According to HISS, Co3RuAg6Cu6 (space group Pm) has a calculated band-gap energy of 0.00 eV.
At the HSE06+D3(BJ) level, C32H22CuN8O4S4 (space group P1) (2 GPa) (remark: doubtful: the cell isn't fully relaxed) shows a calculated band-gap energy of 1.72 eV.
At the HSE06 level, Ba4PtNi (space group C2/m) (on the lattice of Ba4PtPd) shows a calculated band-gap energy of 0.00 eV.
According to r2SCAN, BaCuAlF6 (barium copper aluminum fluoride) (space group P312) (1.5 GPa) has a calculated band-gap energy of 1.48 eV.
At the WC level, Au5In2Sn2 (space group P-3m1) (at 2 GPa) shows a calculated band-gap energy of 0.00 eV.
According to TASK, Br2Li5N (space group Immm) has a calculated band-gap energy of 4.19 eV.
According to HSE06+D3, C20H18 (space group C2) has a calculated band-gap energy of 3.93 eV.
According to RS-DDH, Cs2Rb2HgSb2 (space group R-3m) (-2% biaxial strain in the (0001) plane) has a calculated band-gap energy of 1.62 eV.
At the GW (G0W0@r²SCAN) level, BaYNaSe3 (barium yttrium sodium selenide) (space group Cmcm) (fixed BaYAgSe3 cell) shows a calculated band-gap energy of 2.78 eV.
At the HSE06 level, B3InN4 (space group Cm) shows a calculated band-gap energy of 1.88 eV.
At the M06-2X level, Rb2InBiBr6 (rubidium indium bismuth bromide) (space group Fm-3m) (fixed Rb2InBiI6 cell) shows a calculated band-gap energy of 4.55 eV.
According to HISS, ordered Ba0.25Sr0.75PtTe (space group C2/m) (-1% strain applied along the [010] axis) has a calculated band-gap energy of 0.00 eV.